## Ti(CH3CH(CH3)O)3(CH3C(CH3)O) adsorbed on Si-terminated C54-TiSi2(111)
r²SCAN+rVV10//rev-vdW-DF2 results
remark: the same calculation in rev-vdW-DF2 missed its lab check
ΔEf [Ti(s), CH₄(g), H₂O(g), H₂(g) reference]: 4.01 eV

## c-Si, Clᵢ-Ge(Si) pair, charge +1, atom: Cl with 2 Si at 2.14 Å, part of the defect
r²SCAN ΔSCF results
remark: such values missed their lab check, which had only other elements; one k-point can split like atoms by about 0.3 eV
Cl 2p BE shift referenced to the Cl_i defect with charge +1: -0.01 eV
initial-state component of the Cl 2p XPS chemical shift, referenced to the chlorine interstitial in the +1 charge state: -0.01 eV
final-state contribution to the Cl 2p core-level shift relative to interstitial Cl in charge state +1: 0.00 eV

## hydroxylated α-quartz SiO₂(0001) with 9.7 geminal silanols per nm², etch step (*O)Si(OH)3 + HCOOH(g) → *OH + Si(OCHO)(OH)3(g) (HCOOH breaking the last Si-O back bond; once the site has reacted with 1 H2O), surface unit cell of 1.44 nm²
HSE06-D3(BJ)//r²SCAN+rVV10 results
remark: r2SCAN+rVV10 missed its lab check on barriers
activation energy Ea, referenced to the adsorbed state: 2.35 eV
transition state energy with respect to the separated reactants: 1.58 eV
energy barrier of the back reaction from the adsorbed products: 1.80 eV

## amorphous indium gallium oxide with an atomic In:Ga ratio of 3:1, In atom (bonded to 6 O; 3.98 Å from the defect) at an O vacancy holding one H (charge +1; as H on metal; the missing O was bonded to 2 In and 2 Ga; nearest metals Ga at 2.0 Å, In at 2.1 Å, Ga at 2.3 Å, In at 2.7 Å and Ga at 3.3 Å)
HSE06 on r²SCAN geometries results
remark: such values missed their lab check, which had only other elements; a learned potential made the glass
QCC C_Q for In-115: 167 MHz

## gas-phase negative ion formation via e⁻ + TiFCl₂ → TiFCl⁻ + Cl
ωB97M-V//ωB97X-D3(BJ) results
remark: not checked against measurements; a ground state's spin is unsure
0 K thermochemical limit for the reaction: 3.38 eV

## reaction CoCp(CO)2* → Co(cyclo[CCHCHCHCH])(CO)2* + H* on Al/Co-terminated CoAl(110)
rev-vdW-DF2 results
remark: this method missed its lab check; the program warned about an electronic state; it probably has a faster way to split
ETS − EIS, with the adsorbed reactant as initial state: 0.25 eV

## gas-phase reaction Mo(NEt2)5 → MoH(NEt2)4 + EtN=CHMe
transition-state theory on PBE0-D3(BJ) results
remark: not checked against measurements
log10 of the high-pressure-limit unimolecular rate constant k∞ in s⁻¹ at 200 °C: -5.4
log10 of the high-pressure-limit unimolecular rate constant k∞ in s⁻¹ at 300 °C: -2.1
log10 of the high-pressure-limit unimolecular rate constant k∞ in s⁻¹ at 400 °C: 0.2

## CH₃C(CH₂)OH on Ni(111)
detailed balance with unit sticking on rev-vdW-DF2 results
remark: this method missed its lab check on binding energies
base-10 logarithm of the desorption rate constant in s⁻¹ at 200 °C: 5.6
base-10 logarithm of the desorption rate constant in s⁻¹ at 300 °C: 7.7
base-10 logarithm of the desorption rate constant in s⁻¹ at 400 °C: 9.1

## regular O atom near the interface of amorphous Al2O3 on β-Ga2O3(-201), 1.0 Å into the amorphous Al2O3 from interface 2, total charge +1, reaction: O-H → H on another O, sought towards the channel's middle
HSE06 + transition-state theory with a kT/h prefactor results
remark: one path at one site in one model; not checked against measurements
log10 of the ZPE-corrected forward rate constant in s⁻¹ at 125 °C: 4.5
log10 of the ZPE-corrected forward rate constant in s⁻¹ at 400 °C: 8.2
zero-point-corrected log10 of the reverse reaction rate in s⁻¹ at 125 °C: 8.2
zero-point-corrected log10 of the reverse reaction rate in s⁻¹ at 400 °C: 10.3

## O vacancy in amorphous Ga–Zn–O with a cation ratio Ga:Zn of 1:1, sample #6, 162 atoms
HSE06 (relaxed in HSE06) results
remark: a learned potential made the glass; not checked against measurements; the RPA puts such levels lower in energy
(+2/0) charge transition level below the conduction band minimum, between the most stable site of each charge state: 0.35 eV

## anatase TiO₂ co-doped with 1 Ba and 2 Ta on Ti sites per 16 formula units, most stable of the configurations tested, unstressed, P1 space group, axes in the ideal anatase setting with a ≤ b
LDA results
remark: not checked against measurements; the cell is polar, so this may be a frozen ferroelectric's response; includes local shifts around the defects
ionic dipole moment per unit volume from formal charges: 4.2 μC cm⁻²

## the reaction MoO(acac)* → MoO* + acac* on Mo(110), acac: acetylacetonate
RPBE//rev-vdW-DF2 results
remark: this method puts whole depositions too far uphill
reaction energy relative to isolated adsorbed species, without coadsorbate interactions: 0.62 eV